DFT results

Crystal	Space group	Functional	Remark	Formation enthalpy [eV per atom]
tetragonal NaLiTe	P4/nmm	r²SCAN	-	-1.18
monoclinic Pt3Sn2SeS9	Cm	MACE-MPA-0+D3(BJ) (machine-learned potential)	-	-0.47
HfSnTaSe6	R3	SCAN+rVV10	-	-0.84
orthorhombic ordered Hf1.5Zr0.5MoGe2	Amm2	GGA-PBEsol	-	-0.70
HfTaFe4	F-43m	MACE-MPA-0 (machine-learned potential)	-	-0.27
In5N2As2Sb	Cm	PET-MAD-S 1.6 (machine-learned potential)	-	-0.06
hexagonal TiRhGe	P63/mmc	vdW-DF3-opt1	doubtful: it includes the strain energy of another functional's geometry	-0.77
monoclinic ordered LiAl0.5Ga0.5Te2	Pc	PET-OMat-S (machine-learned potential)	-	-0.68
cubic CoPt3Al4	Im-3m	r²SCAN	-	-0.91
Mg2YCu9	R-3m	r²SCAN	-	-0.17
tetragonal CsKMnCl4Br2	I-4m2	MACE-MPA-0 (machine-learned potential)	-	-1.49
Y4Po3Te	Pm-3m	r²SCAN	-	-1.23
tetragonal Ba2AgCuO4	P4/mmm	LDA	-	-1.98
orthorhombic Ga5Ge	Cmmm	PET-MAD-S 1.6 (machine-learned potential)	-	0.21
orthorhombic V3N5	Cmcm	MACE-MPA-0 (machine-learned potential)	-	-0.55
rhombohedral Zr2C	R-3m	SevenNet-l3i5 (machine-learned potential)	-	-0.68
monoclinic LuSbI6	C2	LDA	doubtful: it includes the strain energy of another functional's geometry	-1.18
monoclinic CsHg2TlTe2Se2	C2	GGA-PBEsol	-	-0.35
monoclinic Bi2OS2	C2/m	SevenNet-0 (machine-learned potential)	-	-0.63
rhombohedral CoPd2PtSe6	R-3	rVV10	doubtful: it includes the strain energy of another functional's geometry	-0.17
monoclinic ordered AgAl0.75Ga0.25S2	C2	PET-OMAD-S (machine-learned potential)	-	-0.70
BaSrCaRuO6	F-43m	r²SCAN	not the ground state	-2.40
LiYF4	I41/a	LDA	doubtful: it includes the strain energy of another functional's geometry	-4.00
triclinic ordered OsSbTe0.25S0.75	P1	GGA-PBEsol	-	-0.23